Simulation summary

formula	symmetry	system	method	remark	transition level above valence band (+2/+1) [eV]	transition level below conduction band (+2/+1) [eV]	transition level above valence band (+1/-2) [eV]	transition level below conduction band (+1/-2) [eV]
monoclinic As2Se3	P21/c	interstitial Cr	hybrid DFT (HSE06)	a lower state may be missing; less sure for a partly filled d or f shell; this method missed its lab check	1.27	0.77	1.54	0.50